Simulation summary

α-cristobalite SiO<sub>2</sub>(101) with a single-silanol density of 4.9 nm⁻², loss peak (mostly the O-H stretch of weakly hydrogen-bonded OH bonded to Si; the higher in wavenumber of 2 such) in the infrared difference spectrum (after less before, reacting groups only, field normal to the surface, 20 cm-1 line width) of the step O-H* + Mo(NtBu)2(NMe2)2 → O-Mo(NtBu)2(NMe2)* + HNMe2, 1.6 nm² supercell by r2SCAN+rVV10 (remark: such values missed their lab check in r2SCAN+rVV10; the product may have lower forms) -> harmonic frequency 3767 cm-1